DFT-PBEsol gives V<sub>O</sub><sup>0</sup> (4-fold site) in tetragonal double perovskite Sr<sub>2</sub>GaSbO<sub>6</sub> (vs. pure elements, 40 atoms/cell) a formation energy of 3.47 eV.

DFT-PBEsol predicts that a neutral N interstitial in Ag (space group Fm-3m) (27-atom cell, from the pure elements) has a formation energy of 3.12 eV.

rev-vdW-DF2 gives Te<sub>i</sub><sup>0</sup> in GeSb<sub>2</sub>Te<sub>4</sub> (GST-124) (space group No. 160) (vs. pure elements, 28 atoms/cell) a formation energy of 2.25 eV.

optB88-vdW gives a neutral Mo vacancy (site 2 of 2) in WMoN2 (space group P3m1) (32-atom cell, from the pure elements) (remark: doubtful: it includes the strain energy of another functional's geometry) a formation energy of -0.22 eV.

SevenNet-0+D3(BJ) (machine-learned potential) gives V<sub>Cd</sub><sup>0</sup> in CdZnTe<sub>2</sub> (space group No. 115) (vs. pure elements, 32 atoms/cell) a formation energy of 1.37 eV.

MS2 gives V<sub>Mn</sub><sup>0</sup> in NaMnSb (space group No. 129) (vs. pure elements, 24 atoms/cell) (remark: doubtful: it includes the strain energy of another functional's geometry) a formation energy of 1.36 eV.

PET-MAD-S 1.6 (machine-learned potential) gives F<sub>i</sub><sup>0</sup> in In<sub>4</sub>AsN<sub>3</sub> (space group No. 215) (vs. pure elements, 32 atoms/cell) a formation energy of -2.71 eV.

DFT-PBE predicts that V<sub>Cd</sub><sup>0</sup> (site 1 of 3) in CdHgTe<sub>2</sub> (space group No. 8) (vs. pure elements, 36 atoms/cell) (remark: doubtful: it includes the strain energy of another functional's geometry) has a formation energy of 1.43 eV.

DFT (r2SCAN) gives V<sub>Li</sub><sup>0</sup> in Li<sub>2</sub>SiO<sub>3</sub> (dilithium metasilicate) (space group No. 36) (vs. pure elements, 48 atoms/cell) a formation energy of 5.70 eV.

DFT-PBE predicts that V<sub>As</sub><sup>0</sup> in Al<sub>4</sub>P<sub>3</sub>As (space group No. 115) (referenced to the elemental phases, 32 atoms per supercell, biaxial ε<sub>∥</sub> = +1.5% in (001)) (remark: doubtful) has a formation energy of 4.06 eV.

AM05 gives V<sub>Se</sub><sup>0</sup> in spinel Sc<sub>2</sub>MnSe<sub>4</sub> (vs. pure elements, 28 atoms/cell) (remark: doubtful: it includes the strain energy of another functional's geometry) a formation energy of 3.57 eV.

DFT-PBEsol gives a neutral Mo-on-S antisite (site 3 of 3) in Mo2S3Se (space group P3m1) (24-atom cell, from the pure elements) (remark: doubtful: it includes the strain energy of another functional's geometry) a formation energy of 5.37 eV.

MS2 predicts that Si<sub>Sn</sub><sup>0</sup> in SnSiO<sub>4</sub> (space group No. 65) (vs. pure elements, 24 atoms/cell) (remark: doubtful: it includes the strain energy of another functional's geometry) has a formation energy of -2.12 eV.

DFT-PBE gives Si<sub>i</sub><sup>0</sup> in GeSiCSn (space group No. 6) (vs. pure elements, 24 atoms/cell) a formation energy of 3.68 eV.

DFT-PBEsol gives O<sub>i</sub><sup>0</sup> in Na<sub>2</sub>Be<sub>3</sub>S<sub>4</sub> (space group No. 187) (vs. pure elements, 27 atoms/cell) a formation energy of -2.43 eV.

optB88-vdW gives a neutral Te-on-Se antisite (site 1 of 3) in Sb4SSe3Te2 (space group P1) (30-atom cell, from the pure elements) a formation energy of 0.28 eV.